Computed values

Calculations on Ge<sub>2</sub>SiN<sub>4</sub> in No. 9 with DFT (PBE) yield a volume of 11.0 Å³/atom.
With GW (G₀W₀@PBE), we obtain for rutile ZnF2 in P42/mnm (+1.5% uniaxial strain along [001]) a calculated electronic band gap of 6.79 eV. When unstrained ZnF2 (P42/mnm) is measured, the band gap is 7.0 eV.
Calculations on Cu<sub>4</sub>SrCTe in No. 160 with DFT (PBE) yield a theoretical density of 6.659 g cm⁻³, an average nearest-neighbor distance ⟨d<sub>NN</sub>⟩ of 2.385 Å, a lattice constant a of 4.110 Å, a lattice parameter c of 24.62 Å and a first-shell ⟨d⟩ at the Cu site of 2.684 Å.
Calculations on V<sub>2</sub>Nb<sub>3</sub>Ta<sub>3</sub>N<sub>8</sub> in No. 156 (uniaxial ε_[11-20] = -3%, ε<sub>⊥</sub> = 0) with MACE-MPA-0 (machine-learned potential) yield an E(ε) − E(0) of 17.18 meV/atom and a stress along the uniaxial loading direction (positive for tension) of -18.27 GPa.
With DFT (PBEsol), we obtain for CuCa<sub>2</sub>O<sub>2</sub>Cl<sub>2</sub> in No. 139 (+2.4% (001) biaxial strain, out-of-plane dimension fixed) an average nearest-neighbor distance ⟨d<sub>NN</sub>⟩ of 2.332 Å, a minimum first-shell distance around O of 1.961 Å and a largest O–ligand distance in the first coordination shell of 1.961 Å.
With GFN1-xTB (tight binding), we obtain for GeSi<sub>3</sub> in No. 5 (-1.5% equibiaxial strain in (001)) a volume of 23.3 Å³/atom.
Calculations on NbTaLiNaO<sub>6</sub> in No. 146 with SevenNet-0 (machine-learned potential) yield a volume of 11.8 Å³/atom.
With PET-OMat-S (machine-learned potential), we obtain for Fe<sub>4</sub>Mn in No. 139 (remark: without LO-TO splitting) a highest phonon wavenumber at q = 0 (without LO–TO splitting) of 230 cm^-1.
Calculations on BiSbSTe<sub>2</sub> in No. 160 (+2% equibiaxial strain in (0001)) with PBE+D3(BJ) yield a lattice strain perpendicular to the (0001) planes of -2.303 %.
Calculations on Hg<sub>4</sub>S<sub>3</sub>Se in No. 156 (using the Cd<sub>4</sub>S<sub>3</sub>Se cell parameters) with DFT (PBE) yield a calculated electronic band gap of 0.00 eV.
With PBE0@PBE, we obtain for CdPbO2 in P4mm a calculated minimum vertical band gap of 3.772 eV.
With hybrid DFT (HSE06), we obtain for In3AlN4 in C2/m a calculated minimum vertical band gap of 2.258 eV.